PBE run on Cs2PtBr6 (Fm-3m) finished: net magnetic moment = 0.0 μB per atom
r2SCAN run on Cr3N2 (#139) finished: formation energy = -0.6 eV per atom
r2SCAN run on SiTaV (#129), (110) facet finished: surface energy = 2.5 J/m²
r2SCAN run on Bi2Cu4S5 (#166) finished: net magnetic moment = 0.0 μB per atom
r2SCAN run on ScMn6AlGe5 (P-6m2) finished: net magnetic moment = 0.0 μB per atom
r2SCAN+rVV10 run on TlPdBr3 (R-3c) finished: net magnetic moment = 0.0 μB per atom
LDA against the same mixture run on Hf2Pd3 (#123), compare: mixture finished: energy in LDA above the mixture of its competing phases = 104 meV per atom
a learned potential, on a structure that the potential relaxed and DFT didn't run on Al2H12MgO12V (#146) finished: volume by a learned potential, on a structure that it relaxed and DFT didn't = 7.16 Å³ per atom, formation energy by a learned potential, on a structure that it relaxed and DFT didn't = -1.804 eV per atom, energy above rivals by a learned potential, on a structure that it relaxed and DFT didn't = 56 meV per atom
r2SCAN run on BBiCs2S4 (#12) finished: volume = 30 Å³ per atom
PBE run on AuHf3O (#221) finished: density = 14.54 g/cm³, energy above competing phases = 218 meV/atom, cohesive energy = 6.16 eV/atom, states at Fermi level = 0.91 per eV per atom
an optimally tuned hybrid with spin-orbit coupling run on AlF7KLa (#4) finished: calculated band gap = 12.8 eV
PBE run on CoHMnO4 (#10) finished: formation energy = -1.3 eV per atom
PBE run on CuP3Si2 (#44) finished: volume = 18 Å³ per atom
HSEsol run on Cd2GeS4 (#82) finished: formation energy = -0.6 eV per atom
r2SCAN+U run on olivine-type CoLiO4P, element: Li finished: mean binding energy of the Li = 4.56 eV per atom, mean voltage for removing all the Li = 4.56 V, swelling with the Li, against the emptied crystal = 5.9 %, energy above rivals with all the Li removed = 53 meV per atom, mean voltage of taking out all its Li = 4.56 V
r2SCAN+rVV10 run on Mg5N2P2Zn (#97) finished: net magnetic moment = 0.0 μB per atom
r2SCAN run on HgS4SnTl2 (#121) finished: density = 6.74 g/cm³, energy above competing phases = 10 meV/atom, cohesive energy = 2.89 eV/atom [measured: density 6.876 g/cm³ (tetragonal, calculated from X-ray cell)]
r2SCAN run on Al3CoNi3Si (#146) finished: net magnetic moment = 0.0 μB per atom
PBE run on AlBe4PS4 (#4) finished: calculated least direct gap = 2.47 eV
r2SCAN run on BaNb5O8 (P4/m) finished: density = 6.71 g/cm³, energy above competing phases = -3 meV/atom, cohesive energy = 6.79 eV/atom, states at Fermi level = 0.13 per eV per atom
r2SCAN+U run on B2CaO4 (#15), treated as non-magnetic finished: density = 3.19 g/cm³ [measured: B2CaO4 (calciborite, Pccn): density 2.88 g/cm³ (measured specific gravity)]
r2SCAN+U run on F5HMn2Rb2 (#8) finished: formation energy = -2.6 eV per atom
r2SCAN run on NiSiTh (#109) finished: bulk modulus = 128 GPa
r2SCAN run on B4Ir9La2Pb2 (#191) finished: density = 14.15 g/cm³, energy above competing phases = 7 meV/atom, cohesive energy = 6.54 eV/atom, states at Fermi level = 0.33 per eV per atom